- near-interfacial regular In-O bond in model 2 of the amorphous SiO2/InGaZnO4 stack, both layers being amorphous, 0.2 Å into the amorphous SiO2 from interface 2, total charge 0, reaction: In-O + H2O → In-OH + H-O: r²SCAN + transition-state theory with a kT/h prefactor (remark: one path at one site in one model; the bonds that change differ from those named; the reactants have a lower arrangement; not checked against measurements) log10 of the zero-point-corrected forward rate per second (at 125 °C) 3.9, log10 of the zero-point-corrected forward rate per second (at 400 °C) 7.8
- Ge dangling bond backed by two Si and one Ge near the interface of SiO2 on relaxed Si0.25Ge0.75(001), 1.4 Å into the Si0.25Ge0.75 from interface 1, total charge 0, reaction: Ge• + HF → Ge-F + H: LC-ωPBE + transition-state theory with a kT/h prefactor (remark: one path at one site in one model; the released atom ends up bonded, not free; not checked against measurements) log10 of the zero-point-corrected forward rate per second (at 125 °C) -8.0, log10 of the zero-point-corrected forward rate per second (at 400 °C) 0.8
- interface model 2 of SiO2 on Si(001), Si dangling bond (backed by three Si, a centre of the Pb family) near the interface, 1.2 Å into the Si from interface 2, total charge 0, reaction: Si-H + HF → Si-F + H2: r²SCAN+rVV10 + transition-state theory with a kT/h prefactor (remark: one path at one site in one model; not checked against measurements) log10 of the zero-point-corrected forward rate per second (at 125 °C) -5.5, log10 of the zero-point-corrected forward rate per second (at 400 °C) 2.2
- Ga DB (As_2O back-bonded) near Al2O3/GaAs(001) with Ga termination, 0.5 Å into the GaAs from interface 2, the lower cation-terminated (001) face of GaAs against Al2O3, total charge 0, reaction: Ga• + H2 → Ga-H + H: RPBE + transition-state theory with a kT/h prefactor (remark: one path at one site in one model; the released atom ends up bonded, not free; not checked against measurements) log10 of the zero-point-corrected forward rate per second (at 125 °C) 5.4, log10 of the zero-point-corrected forward rate per second (at 400 °C) 8.7, log10 of the zero-point-corrected reverse rate per second (at 125 °C) 10.2, log10 of the zero-point-corrected reverse rate per second (at 400 °C) 11.6
- N(Si)2 dangling-bond defect near the Si(001)/Si3N4 interface, 1.6 Å into the amorphous Si3N4 from interface 2, total charge +1, reaction: N-H → bare N + H in a nearby bond: HSE06 + transition-state theory with a kT/h prefactor (remark: one path at one site in one model; a carrier stays in the bands, so the reacting atoms have another charge; not checked against measurements) log10 of the zero-point-corrected forward rate per second (at 125 °C) -26.3, log10 of the zero-point-corrected forward rate per second (at 400 °C) -10.0
- O vacancy near the interface of m-HfO2(001) on a-SiO2, 0.2 Å into the monoclinic HfO2 from interface 1, total charge +2, reaction: H in the O vacancy + H on a nearby anion → the vacancy + H2: r²SCAN + transition-state theory with a kT/h prefactor (remark: one path at one site in one model; the bonds that change differ from those named; may include a change elsewhere in the stack; more than one step, with one saddle converged; not checked against measurements) log10 of the zero-point-corrected forward rate per second (at 125 °C) -15.8, log10 of the zero-point-corrected forward rate per second (at 400 °C) -3.8, log10 of the zero-point-corrected reverse rate per second (at 125 °C) -40.2, log10 of the zero-point-corrected reverse rate per second (at 400 °C) -18.3
- a regular Hf-O bond near the interface of HfO2/nitrided SiO2 on Si(001), 1.1 Å into the amorphous SiO2 from interface 2, the first interface of SiO2 with HfO2, total charge 0, reaction: Hf-O + H2 → Hf-H + H-O: r²SCAN+rVV10 + transition-state theory with a kT/h prefactor (remark: one path at one site in one model; the bonds that change differ from those named; an end point may not be fully relaxed; not checked against measurements) log10 of the zero-point-corrected forward rate per second (at 125 °C) -21.4, log10 of the zero-point-corrected forward rate per second (at 400 °C) -7.2, log10 of the zero-point-corrected reverse rate per second (at 125 °C) 3.9, log10 of the zero-point-corrected reverse rate per second (at 400 °C) 7.8
- a Ge dangling bond (backed by two Ge and one O) near the interface of GeO2 on Ge(001), 0.9 Å into the Ge from interface 1, total charge 0, reaction: Ge-H → bare Ge + H on a nearby anion: r²SCAN + transition-state theory with a kT/h prefactor (remark: one path at one site in one model; not checked against measurements) log10 of the zero-point-corrected forward rate per second (at 125 °C) 3.8, log10 of the zero-point-corrected forward rate per second (at 400 °C) 7.8
- N3≡Ga• dangling bond near the SiO2/Al0.25Ga0.75N polar-face interfaces, 0.6 Å into the Al0.25Ga0.75N from interface 1, the metal face, (0001), of Al0.25Ga0.75N against SiO2, total charge 0, reaction: among the atoms of Ga• + HF, a step that breaks O-H and forms O-H: LC-ωPBE + transition-state theory with a kT/h prefactor (remark: one path at one site in one model; a more direct path may be much lower; the reactants have a lower arrangement; not checked against measurements) log10 of the zero-point-corrected forward rate per second (at 125 °C) -1.5, log10 of the zero-point-corrected forward rate per second (at 400 °C) 4.6
- vacant O site near the amorphous SiO2/monolayer MoS2 interface, 2.5 Å into the amorphous SiO2 from interface 1, total charge 0, reaction: Si-Si + HF → Si-F + H-Si: HSE06+D3(BJ) + transition-state theory with a kT/h prefactor (remark: one path at one site in one model; not checked against measurements) log10 of the zero-point-corrected forward rate per second (at 125 °C) 1.2, log10 of the zero-point-corrected forward rate per second (at 400 °C) 6.2, log10 of the zero-point-corrected reverse rate per second (at 125 °C) -33.2, log10 of the zero-point-corrected reverse rate per second (at 400 °C) -14.1
- regular Si-N bond near the interface of Si3N4 on the polar faces of GaN, 1.1 Å into the amorphous Si3N4 from interface 2, the N face, (000-1), of GaN against Si3N4, total charge 0, reaction: Si-N + H2 → Si-H + H-N: r²SCAN+rVV10 + transition-state theory with a kT/h prefactor (remark: one path at one site in one model; the bonds that change differ from those named; not checked against measurements) log10 of the zero-point-corrected forward rate per second (at 125 °C) -18.4, log10 of the zero-point-corrected forward rate per second (at 400 °C) -5.4, log10 of the zero-point-corrected reverse rate per second (at 125 °C) -14.0, log10 of the zero-point-corrected reverse rate per second (at 400 °C) -2.8
- Al dangling bond (backed by three N) near the interface of Si3N4 on the polar faces of Al0.25Ga0.75N, 0.7 Å into the Al0.25Ga0.75N from interface 1, the metal face, (0001), of Al0.25Ga0.75N against Si3N4, total charge 0, reaction: Al• + H2 → Al-H + H: LC-ωPBE + transition-state theory with a kT/h prefactor (remark: one path at one site in one model; the H2 is bound to the site; the released atom ends up bonded, not free; not checked against measurements) log10 of the zero-point-corrected forward rate per second (at 125 °C) 7.4, log10 of the zero-point-corrected forward rate per second (at 400 °C) 9.9, log10 of the zero-point-corrected reverse rate per second (at 125 °C) -0.6, log10 of the zero-point-corrected reverse rate per second (at 400 °C) 5.2
- regular network Hf-O bond near the interface of a-InGaZn4O7 with an a-HfO2 overlayer, 1.7 Å into the amorphous HfO2 from interface 2, total charge 0, reaction: Hf-O + H2 → Hf-H + H-O: HISS + transition-state theory with a kT/h prefactor (remark: one path at one site in one model; not checked against measurements) log10 of the zero-point-corrected forward rate per second (at 125 °C) 8.5, log10 of the zero-point-corrected forward rate per second (at 400 °C) 10.5, log10 of the zero-point-corrected reverse rate per second (at 125 °C) 5.4, log10 of the zero-point-corrected reverse rate per second (at 400 °C) 8.7
- regular C-C bond site near the 4H-SiC/SiO2 interface (polar (0001)/(000-1) faces, model 4), 1.1 Å into the 4H-SiC from interface 1, the Si face, (0001), of 4H-SiC against SiO2, total charge 0, reaction: C-C + NH3 → C-NH2 + H-C: r²SCAN+rVV10 + transition-state theory with a kT/h prefactor (remark: one path at one site in one model; not checked against measurements) log10 of the zero-point-corrected forward rate per second (at 125 °C) -26.8, log10 of the zero-point-corrected forward rate per second (at 400 °C) -10.3, log10 of the zero-point-corrected reverse rate per second (at 125 °C) -10.2, log10 of the zero-point-corrected reverse rate per second (at 400 °C) -0.5
- Si dangling bond (Si₂Ge back-bonds) near the interface of HfO2/SiO2 with Si0.75Ge0.25(001) strained to the Si lattice, 0.4 Å into the Si0.75Ge0.25 from interface 1, the upper (001) face of Si0.75Ge0.25 against SiO2, total charge 0, reaction: Si-H → bare Si + H on a nearby anion: RPBE + transition-state theory with a kT/h prefactor (remark: one path at one site in one model; the same calculation in HSE06 missed its lab check) log10 of the zero-point-corrected forward rate per second (at 125 °C) -17.4, log10 of the zero-point-corrected forward rate per second (at 400 °C) -4.8, log10 of the zero-point-corrected reverse rate per second (at 125 °C) 9.8, log10 of the zero-point-corrected reverse rate per second (at 400 °C) 11.3
- Si dangling bond with two N and one O back bonds near the Si(001)/Si2N2O interface, 3.4 Å into the amorphous Si2N2O from interface 2, total charge 0, reaction: Si-H + HF → Si-F + H2: RPBE + transition-state theory with a kT/h prefactor (remark: one path at one site in one model; the reactants have a lower arrangement; not checked against measurements) log10 of the zero-point-corrected forward rate per second (at 125 °C) -3.1, log10 of the zero-point-corrected forward rate per second (at 400 °C) 3.7
- a Si dangling bond (backed by three O) near the interface of SiO2 on Si0.75Ge0.25(110) strained to Si, 4.3 Å into the amorphous SiO2 from interface 2, total charge +1, reaction: Si-H + H on an anion → bare Si + H2: r²SCAN + transition-state theory with a kT/h prefactor (remark: one path at one site in one model; the same calculation in HSE06 missed its lab check) log10 of the zero-point-corrected forward rate per second (at 125 °C) 4.3, log10 of the zero-point-corrected forward rate per second (at 400 °C) 8.0
- an O vacancy near the interface of amorphous Al2O3 on β-Ga2O3(-201), 3.3 Å into the β-Ga2O3 from interface 1, total charge +1, reaction: H in the O vacancy → the vacancy + H on a nearby anion: r²SCAN + transition-state theory with a kT/h prefactor (remark: one path at one site in one model; not checked against measurements) log10 of the zero-point-corrected forward rate per second (at 125 °C) -17.3, log10 of the zero-point-corrected forward rate per second (at 400 °C) -4.7
- an O vacancy near the interface of orthorhombic Hf0.5Zr0.5O2(100) on amorphous SiO2, 1.8 Å into the amorphous SiO2 from interface 1, total charge +1, reaction: Si-H-Si → Si-Si + H on a nearby anion: HISS + transition-state theory with a kT/h prefactor (remark: one path at one site in one model; not checked against measurements) log10 of the zero-point-corrected forward rate per second (at 125 °C) -10.5, log10 of the zero-point-corrected forward rate per second (at 400 °C) -0.7, log10 of the zero-point-corrected reverse rate per second (at 125 °C) -33.6, log10 of the zero-point-corrected reverse rate per second (at 400 °C) -14.4
- As_2O≡Ga• centre near the interface of Al2O3 on cation-terminated In0.5Ga0.5As(001), 0.5 Å into the In0.5Ga0.5As from interface 2, the lower cation-terminated (001) face of In0.5Ga0.5As against Al2O3, total charge +1, reaction: Ga-H + H in a bond of the channel → bare Ga + H2: HSE06 + transition-state theory with a kT/h prefactor (remark: one path at one site in one model; the bonds that change differ from those named; not checked against measurements) log10 of the zero-point-corrected forward rate per second (at 125 °C) 2.7, log10 of the zero-point-corrected forward rate per second (at 400 °C) 7.1, log10 of the zero-point-corrected reverse rate per second (at 125 °C) 0.9, log10 of the zero-point-corrected reverse rate per second (at 400 °C) 6.0
- Al2O3/GaN(0001) interface with a nearby nitrogen vacancy, 1.5 Å into the GaN from interface 1, the Ga face, (0001), of GaN against Al2O3, total charge +1, reaction: the N vacancy + H2 → 2 H on its cations: HISS + transition-state theory with a kT/h prefactor (remark: one path at one site in one model; not checked against measurements) log10 of the zero-point-corrected forward rate per second (at 125 °C) 2.5, log10 of the zero-point-corrected forward rate per second (at 400 °C) 7.0, log10 of the zero-point-corrected reverse rate per second (at 125 °C) -12.1, log10 of the zero-point-corrected reverse rate per second (at 400 °C) -1.6
- oxygen vacancy near the a-HfO2/a-In2O3 interface, 2.0 Å into the amorphous HfO2 from interface 1, total charge +1, reaction: H in the O vacancy → the vacancy + H on a nearby anion: HSE06 + transition-state theory with a kT/h prefactor (remark: one path at one site in one model; not checked against measurements) log10 of the zero-point-corrected forward rate per second (at 125 °C) -5.7, log10 of the zero-point-corrected forward rate per second (at 400 °C) 2.1
- Si dangling bond with three Si back-bonds in the near-interface region of Si(001) covered by HfO2, 0.7 Å into the Si from interface 2, the lower (001) face of Si against HfO2, total charge +1, reaction: Si-H + H on an anion → bare Si + H2: HISS + transition-state theory with a kT/h prefactor (remark: one path at one site in one model; may include a change elsewhere in the stack; the same calculation in HSE06 missed its lab check) log10 of the zero-point-corrected forward rate per second (at 125 °C) -11.9, log10 of the zero-point-corrected forward rate per second (at 400 °C) -1.6
- O vacancy near the interface of a Hf0.5Zr0.5O2 and SiO2 bilayer on Si(001), Hf0.5Zr0.5O2 outermost, 0.1 Å into the amorphous Hf0.5Zr0.5O2 from interface 2, the first interface of SiO2 with Hf0.5Zr0.5O2, total charge +1, reaction: H in the O vacancy → the vacancy + H on a nearby anion: HSE06 + transition-state theory with a kT/h prefactor (remark: one path at one site in one model; not checked against measurements) log10 of the zero-point-corrected forward rate per second (at 125 °C) -9.5, log10 of the zero-point-corrected forward rate per second (at 400 °C) -0.1
- a regular Si-Si bond near the interface of Si4O5N2 on Si(001), 1.0 Å into the Si from interface 1, total charge 0, reaction: Si-Si + NH3 → Si-NH2 + H-Si: HISS + transition-state theory with a kT/h prefactor (remark: one path at one site in one model; not checked against measurements) log10 of the zero-point-corrected forward rate per second (at 125 °C) -17.4, log10 of the zero-point-corrected forward rate per second (at 400 °C) -4.8, log10 of the zero-point-corrected reverse rate per second (at 125 °C) -10.0, log10 of the zero-point-corrected reverse rate per second (at 400 °C) -0.4
- vacant O site near the amorphous HfO2/monolayer WS2 interface, 2.1 Å into the amorphous HfO2 from interface 1, total charge +1, reaction: H in the O vacancy → the vacancy + H on a nearby anion: HSE06+D3(BJ) + transition-state theory with a kT/h prefactor (remark: one path at one site in one model; not checked against measurements) log10 of the zero-point-corrected forward rate per second (at 125 °C) -18.7, log10 of the zero-point-corrected forward rate per second (at 400 °C) -5.6
- regular network Si-O bond near the interface of a-SiO2 with an a-La2O3 overlayer, 2.7 Å into the amorphous SiO2 from interface 1, total charge 0, reaction: Si-O + H2 → Si-H + H-O: r²SCAN+rVV10 + transition-state theory with a kT/h prefactor (remark: one path at one site in one model; may include a change elsewhere in the stack; not checked against measurements) log10 of the zero-point-corrected forward rate per second (at 125 °C) -10.7, log10 of the zero-point-corrected forward rate per second (at 400 °C) -0.8, log10 of the zero-point-corrected reverse rate per second (at 125 °C) -7.5, log10 of the zero-point-corrected reverse rate per second (at 400 °C) 1.1
- regular network Ga-O bond near the interface of a-InGa3Zn2O8 with an a-HfO2 overlayer, 2.2 Å into the amorphous InGa3Zn2O8 from interface 1, total charge 0, reaction: Ga-O + H2 → Ga-H + H-O: r²SCAN+rVV10 + transition-state theory with a kT/h prefactor (remark: one path at one site in one model; the bonds that change differ from those named; not checked against measurements) log10 of the zero-point-corrected forward rate per second (at 125 °C) -4.1, log10 of the zero-point-corrected forward rate per second (at 400 °C) 3.1, log10 of the zero-point-corrected reverse rate per second (at 125 °C) -2.7, log10 of the zero-point-corrected reverse rate per second (at 400 °C) 3.9
- Ge dangling bond backed by two Si and one Ge near the interface of SiO2 on relaxed Si0.5Ge0.5(001), 1.4 Å into the Si0.5Ge0.5 from interface 1, total charge 0, reaction: Ge-H → bare Ge + H in a nearby bond: HISS + transition-state theory with a kT/h prefactor (remark: one path at one site in one model; the same calculation in HSE06 missed its lab check) log10 of the zero-point-corrected forward rate per second (at 125 °C) -17.7, log10 of the zero-point-corrected forward rate per second (at 400 °C) -5.0, log10 of the zero-point-corrected reverse rate per second (at 125 °C) 5.0, log10 of the zero-point-corrected reverse rate per second (at 400 °C) 8.5
- oxygen vacancy near the a-HfO2/a-Al2O3 interface, 1.9 Å into the amorphous Al2O3 from interface 1, total charge +1, reaction: H in the O vacancy → the vacancy + H on a nearby anion: HSE06 + transition-state theory with a kT/h prefactor (remark: one path at one site in one model; not checked against measurements) log10 of the zero-point-corrected forward rate per second (at 125 °C) -28.3, log10 of the zero-point-corrected forward rate per second (at 400 °C) -11.2, log10 of the zero-point-corrected reverse rate per second (at 125 °C) 0.9, log10 of the zero-point-corrected reverse rate per second (at 400 °C) 6.0
- pristine In–O bond near the a-Al2O3/bixbyite In2O3(001) interface, 0.6 Å into the bixbyite In2O3 from interface 2, total charge 0, reaction: In-O + H2 → In-H + H-O: r²SCAN + transition-state theory with a kT/h prefactor (remark: one path at one site in one model; not checked against measurements) log10 of the zero-point-corrected forward rate per second (at 125 °C) -4.0, log10 of the zero-point-corrected forward rate per second (at 400 °C) 3.1